Simulation summary

With PBEsol, we obtain for the point defect V_{Si}^{0} in ordered Ge0.5Si0.5O2 (Cmmm) (24-atom supercell, elemental reference states) an E_f of 14.34 eV.
Calculations on the point defect Sb_{P}^{0} in In3P2Sb (I-4m2) (30-atom supercell, elemental reference states) with PET-OMAD-S+D3(BJ) (machine-learned potential) yield an E_f of 0.37 eV.
With PBE, we obtain for the point defect V_{Zn}^{0} (next to 2 S and 2 Te) in ordered ZnS0.25Se0.25Te0.5 (Amm2) (32-atom supercell, elemental reference states) an E_f of 2.28 eV.
Calculations on a neutral Ge-on-Zn antisite in chalcopyrite ZnGeP2 (I-42d) (32-atom cell, from the pure elements) with r2SCAN (remark: doubtful) yield an E_f of 2.61 eV.